MACE-MPA-0 (machine-learned potential) gives ordered Ta₀.₇₅Nb₀.₂₅C [#12] (C2/m-ordered, unlike-pair fraction 46%) an isotropic shear modulus μ (Hill approximation) of 207.6 GPa, a Young's modulus E in the Hill approximation of 525.2 GPa, a maximum phonon frequency at Γ (simulation cell) of 683.5 cm⁻¹ and an E − E(C2/m order, 42% unlike pairs) of 0.728 meV atom⁻¹.
PET-OMat-S (machine-learned potential) predicts that ordered MnSe₀.₅Te₀.₅ [#187] has an isotropic shear modulus μ (Hill approximation) of 20.90 GPa, a Young's modulus E in the Hill approximation of 51.12 GPa, a C11 of 57.70 GPa, a C12 of 15.98 GPa, a C13 of 17.69 GPa and a C33 of 59.03 GPa.
EAM (force field) predicts that Au₇Cu₃ [#5] has an isotropic shear modulus μ (Hill approximation) of 31.38 GPa and a Young's modulus E in the Hill approximation of 89.52 GPa.
PET-MAD-S 1.6 (machine-learned potential) gives Nb₂Se₈I [#97] an isotropic shear modulus μ (Hill approximation) of 8.51 GPa, a Young's modulus E in the Hill approximation of 22.13 GPa, a C11 of 25.32 GPa, a C12 of 12.70 GPa, a C13 of 5.38 GPa and a C33 of 82.36 GPa.
PET-OMat-S (machine-learned potential) predicts that Ru2PtNi [P3m1] has an isotropic shear modulus μ (Hill approximation) of 97.42 GPa, a Young's modulus E in the Hill approximation of 258.6 GPa, a C11 of 412.9 GPa, a C12 of 178.1 GPa, a C13 of 159.7 GPa and a C33 of 420.1 GPa.
PBEsol predicts that zinc metasilicate (ZnSiO₃) [#155] has an isotropic shear modulus μ (Hill approximation) of 87.25 GPa, a Young's modulus E in the Hill approximation of 232.5 GPa, a C11 of 366.7 GPa, a C12 of 219.2 GPa and a C13 of 119.1 GPa.
PBE predicts that ordered CdS₀.₅Te₀.₅ [#160] has an isotropic shear modulus μ (Hill approximation) of 14.25 GPa, a Young's modulus E in the Hill approximation of 38.30 GPa, a C11 of 63.58 GPa, a C12 of 30.11 GPa, a C13 of 27.41 GPa and a C33 of 70.72 GPa.
PET-MAD-S 1.6 (machine-learned potential) gives Cs4TiSnCl12 [P4/mmm] an isotropic shear modulus μ (Hill approximation) of 6.05 GPa, a Young's modulus E in the Hill approximation of 15.40 GPa, a C11 of 21.00 GPa, a C12 of 4.47 GPa, a C13 of 8.68 GPa and a C33 of 15.95 GPa.
PET-OMat-S (machine-learned potential) gives PbCdSeTe [#160] an isotropic shear modulus μ (Hill approximation) of 15.83 GPa, a Young's modulus E in the Hill approximation of 42.58 GPa, a C11 of 68.52 GPa, a C12 of 36.44 GPa, a C13 of 34.69 GPa and a C33 of 63.18 GPa.
SevenNet-l3i5 (machine-learned potential) predicts that SrCoOSe [#63] has an isotropic shear modulus μ (Hill approximation) of 24.18 GPa and a Young's modulus E in the Hill approximation of 61.25 GPa.
PET-OMat-S (machine-learned potential) predicts that PtHg₂ [#225] has an isotropic shear modulus μ (Hill approximation) of 15.27 GPa, a Young's modulus E in the Hill approximation of 43.17 GPa, a C11 of 101.7 GPa, a C12 of 73.70 GPa and a C44 of 16.19 GPa.
Experimentally, Sn3N4 (γ, spinel, Fd-3m) has a shear modulus of 64 GPa (nanoindentation). PBE gives tritin tetranitride (Sn₃N₄) [#220] an isotropic shear modulus μ (Hill approximation) of 43.65 GPa, a Young's modulus E in the Hill approximation of 111.0 GPa, a C11 of 107.1 GPa, a C12 of 67.89 GPa and a C44 of 73.93 GPa.
PBE gives Cs3NbO8 [I-42m] an isotropic shear modulus μ (Hill approximation) of 9.89 GPa, a Young's modulus E in the Hill approximation of 26.13 GPa, a C11 of 53.43 GPa, a C12 of 17.07 GPa and a C13 of 14.14 GPa.
Experiment gives CdS (P63mc) a shear modulus of 15 GPa. Experiment gives CdS (hexagonal, P63mc) a Young's modulus of 42 GPa (293 K, polycrystal average from single-crystal data). revPBE gives cadmium monosulfide (CdS) [#194] an isotropic shear modulus μ (Hill approximation) of 14.76 GPa, a Young's modulus E in the Hill approximation of 41.31 GPa, a C11 of 91.74 GPa, a C12 of 59.72 GPa and a C13 of 46.05 GPa.
PET-OMat-S (machine-learned potential) gives PbAl₂SnO₆ [#225] an isotropic shear modulus μ (Hill approximation) of 77.31 GPa, a Young's modulus E in the Hill approximation of 197.9 GPa, a C11 of 226.8 GPa, a C12 of 111.5 GPa, a C44 of 94.12 GPa and a Poisson's ratio (Hill) of 0.280.
PET-OMat-S (machine-learned potential) predicts that Co₃Al₅ [#6] has an isotropic shear modulus μ (Hill approximation) of 46.30 GPa and a Young's modulus E in the Hill approximation of 124.6 GPa.
PET-OMAD-S (machine-learned potential) gives Hf4Ti2CN5 [P-3m1] an isotropic shear modulus μ (Hill approximation) of 144.1 GPa, a Young's modulus E in the Hill approximation of 361.7 GPa, a C11 of 460.0 GPa, a C12 of 158.8 GPa, a C13 of 110.4 GPa and a C33 of 535.8 GPa.
SevenNet-0 (machine-learned potential) gives TiMoCr₂C₂ [#99] an isotropic shear modulus μ (Hill approximation) of 65.04 GPa, a Young's modulus E in the Hill approximation of 182.0 GPa, a C11 of 398.2 GPa, a C12 of 311.9 GPa, a C13 of 218.5 GPa and a C33 of 417.8 GPa.
MACE-MPA-0 (machine-learned potential) gives InAlS₃ [#12] an isotropic shear modulus μ (Hill approximation) of 24.05 GPa and a Young's modulus E in the Hill approximation of 63.74 GPa.
PET-OMat-S (machine-learned potential) gives ordered In₀.₃₇₅Ga₀.₃₇₅Al₀.₂₅As [#156] an isotropic shear modulus μ (Hill approximation) of 31.07 GPa, a Young's modulus E in the Hill approximation of 78.53 GPa, a C11 of 98.41 GPa, a C12 of 37.63 GPa, a C13 of 27.26 GPa and a C33 of 117.6 GPa.
r2SCAN predicts that Sn2PbSi5 [P-42m] (on the lattice of Sn2GeSi5) has an isotropic shear modulus μ (Hill approximation) of 45.12 GPa, a Young's modulus E in the Hill approximation of 116.7 GPa, a C11 of 135.1 GPa, a C12 of 73.70 GPa and a C13 of 72.24 GPa.
PBEsol gives Y₃GaN₄ [#166] an isotropic shear modulus μ (Hill approximation) of 72.25 GPa, a Young's modulus E in the Hill approximation of 190.7 GPa, a C11 of 302.2 GPa, a C12 of 136.1 GPa and a C13 of 95.24 GPa.
PET-OMat-S (machine-learned potential) predicts that ScAlAs₂ [#123] has an isotropic shear modulus μ (Hill approximation) of 42.59 GPa, a Young's modulus E in the Hill approximation of 108.6 GPa, a C11 of 144.3 GPa, a C12 of 60.79 GPa, a C13 of 42.77 GPa and a C33 of 142.4 GPa.
MACE-MPA-0 (machine-learned potential) gives MnFe₂Co₉ [#123] an isotropic shear modulus μ (Hill approximation) of 58.84 GPa, a Young's modulus E in the Hill approximation of 155.5 GPa, a C11 of 178.6 GPa, a C12 of 125.4 GPa, a C13 of 131.9 GPa and a C33 of 170.1 GPa.